First-principles data

According to r2SCAN+rVV10, TaSn2YN4 (#61) has a net magnetic moment μ of 0.0 Bohr magnetons per atom.

According to r2SCAN+rVV10, Cs2ErInBr2Cl4 (P4/mnc) (remark: 4f moments left out) has a net magnetic moment μ of 0.0 Bohr magnetons per atom.

According to r²SCAN, Sr2GeO3 (#62) has a net magnetic moment μ of 0.0 Bohr magnetons per atom.

According to r2SCAN+U, TiSbO2 (#15) has a net magnetic moment μ of 0.0 Bohr magnetons per atom.